DFT results

We ran HSE06 on Co3(P2O7)2 in P2_1/c and found that its computed minimum direct band gap is 0.33 eV. We ran HSE06 on K2Ce2US6 in C2/m and found that its computed minimum direct band gap is 2.85 eV. We ran HSE06 on MoO(PO4) in P-1 and found that its computed minimum direct band gap is 2.32 eV. We ran HSE06 on Mn3CrO8 in P6_3mc and found that its computed minimum direct band gap is 2.10 eV. We ran HSE06 on C12H15NO in P2_1 and found that its computed minimum direct band gap is 5.10 eV and its computed electronic band gap Eg with SOC included is 5.07 eV. We ran HSE06 on Na4SeO5 in I4 and found that its computed minimum direct band gap is 3.58 eV and its computed electronic band gap Eg with SOC included is 3.35 eV. We ran HSE06 on ordered Cs1.5K0.5ReO4 in C2/m and found that its computed minimum direct band gap is 2.24 eV. When Fr2CaCl4 in I4/mmm is calculated with HSE06, the computed minimum direct band gap is 6.23 eV, the computed electronic band gap Eg with SOC included is 6.08 eV and the computed direct band gap with SOC is 6.12 eV.